First-principles data

With r2SCAN+rVV10, we obtain for a surface Ru atom (bonded to O and 9 Ru, and to Cl of the adsorbate; 1.1 Å below the adsorbate-free surface's top heavy atom; one of 4 alike) beside reacted Si2Cl6 (split into Cl4Si2 (on O and Ru) and 2 × Cl (on Ru)) on (2×2)-O/Ru(0001) (0.25 ML, hcp hollow) (coverage = 0.99/nm2) (remark: other products may be lower) a length of the Ru–O bond of 2.00 Å, a shortest Ru-Ru bond distance of 2.57 Å, a largest bonded Ru–Ru distance of 2.86 Å and a Ru–Cl(ads) bond length of 2.48 Å.